At the RPBE on rescaled r2SCAN geometries level, cleavage along a (111) plane doped with Rh at Cu sites in copper [No. 225] (Rh coverage 4.52 atoms nm⁻² or 1 per 4 primitive 1×1 cells, no net cell charge, cleavage through a 2.06 Å interlayer gap) (remark: not checked against measurements) shows a relaxed work of separation W_sep (both surfaces combined) of 2.38 J/m^2.
At the RPBE//rev-vdW-DF2 level, an additional CO on Ru(0001) already covered with 9.8 CO/nm² (1.02 nm² of surface per periodic cell) (remark: the same calculation in rev-vdW-DF2 missed its lab check on clean surfaces) shows a binding energy to the surface (negative if bound) of -0.94 eV and an adsorption energy penalty vs. the clean surface (positive = weaker binding) of 0.70 eV.
At the DD-RSH-CAM level, an Ag interstitial in β-gallia (remark: a lower state may be missing; the carriers may be the host's own; a charge may not be stable; a further charge may be stable; this method missed its lab check) shows a most positive stable charge of 5 e.
According to LAK on r2SCAN geometries, the metal with the most spin at an O vacancy (charge +1) in amorphous In-Ga oxide (In:Ga = 1:5) (remark: not checked against measurements; a learned potential made the glass; the isotropic part lacks core polarization; such forms are almost never the stable ones; some sites may ionize in a larger cell) has an isotropic ¹¹⁵In hyperfine coupling (mean over 4 sites where that is In) of 2804 MHz, a ¹¹⁵In isotropic hyperfine constant A_iso (lowest of the 4 sites at which that atom is In) of 1850 MHz, a ¹¹⁵In isotropic hyperfine constant A_iso (highest of the 4 sites at which that atom is In) of 3768 MHz and a scatter (1σ) of the isotropic ¹¹⁵In hyperfine coupling (over 4 sites where that is In) of 786 MHz.
At the r2SCAN+rVV10 level, a shorted capacitor of tetragonal (P4mm) KNbO3 (001) between Ni-ended NiAl(001) electrodes (17 cation planes thick, ending in KO, CsCl-type NiAl strained to fit the film, abrupt single-domain model) (remark: not checked against measurements; a band edge is near the Fermi level in r2SCAN+rVV10, so carriers may spill into the film) shows a normal component of the electric field within the film (negative if directed against the polarisation) of -2.8 MV/cm.
According to CCSD(T)//ωB97X-D3(BJ), the gas-phase dissociative electron attachment e⁻ + IrBr(CO)2 → IrBr(CO)⁻ + CO (remark: not checked against measurements) has a 0 K thermochemical threshold energy of -0.86 eV.
According to DFT (PBEsol), a 4-atom Ir nucleus on low-cristobalite SiO₂(101) covered with 4.9 NH₂ per nm² (putative global minimum, unreacted with the surface) (remark: the same calculation in r2SCAN+rVV10 missed its lab check; may include a change of the surface itself; rests on an intact structure that is metastable against reacting with the surface; the surface is metastable, as it has a lower form) has an average adatom–adatom binding energy per atom of the cluster, isolated-adatom reference (positive = attractive) of 1.11 eV, a formation energy per atom relative to the bulk metal of 3.46 eV, an Eb = (E_slab + n E_atom − E_cluster/slab)/n of 4.91 eV and a binding energy relative to separate adsorbed clusters of 2 and 2 atoms (positive if bound) of 2.85 eV.
At the r2SCAN meta-GGA level, V_O–F complex near the a-Al₂O₃/a-InGaZnO₄ interface (a-InGaZnO₄ side of interface 1, d = 6.4 Å) (remark: one site in one model; the defect moves or rebonds away from this site; a lower structure may be missing; not checked against measurements) shows a defect passivation energy, F₂ molecule reference, mid-gap Fermi level of amorphous InGaZnO₄ (negative = energy released) of -2.54 eV and a passivation reaction energy at the midgap Fermi level of amorphous InGaZnO₄, HF consumed and 1/2 H₂ formed (negative if exothermic) of 0.27 eV.